Calculated properties

At the LDA level, tetradymite Bi2Te2S ([1-100]–[0001] shear strain: +3.38%) (remark: without LO-TO splitting) shows a top zone-centre optical mode of 196 cm-1. According to PET-OMat-S (machine-learned potential), ordered Cd0.75Hg0.25S (P-43m, No. 215) has a formation energy per atom of -0.51 eV atom⁻¹. According to PET-OMat-S (machine-learned potential), In4Al2NSb2As3 (Pm, No. 6) has a polycrystalline shear modulus in the Voigt-Reuss-Hill approximation of 25.42 GPa, an E_VRH of 65.50 GPa, a highest Gamma-point phonon wavenumber of the calculated cell of 464.6 cm-1, a mixing enthalpy with respect to Pm In4Al2NSb5 and Pm In4Al2NAs5 of 16.87 meV atom⁻¹, a Poisson's ratio (Voigt–Reuss–Hill average) of 0.288 and a Vickers hardness (empirical model) of 3.839 GPa. At the HSE06 level, iron dioxide (P42nm, No. 102) shows a magnetic moment per atom of 0.00 μB/atom.